tetragonal Sr23O22(O2)2 (P4/mmm) by DFT-r2SCAN (remark: the magnetic order is undecided) => largest atom-resolved magnetic moment 0.29 μ_B, saturation magnetic polarisation J_s 0.03 T, lowest energy among non-FM spin configurations, referenced to FM 0.0 meV per magnetic atom
Ca2Mn2O5 (Pbam) by r2SCAN+U => largest atom-resolved magnetic moment 3.15 μ_B, saturation magnetic polarisation J_s 0.00 T, lowest energy among non-FM spin configurations, referenced to FM -79 meV per magnetic atom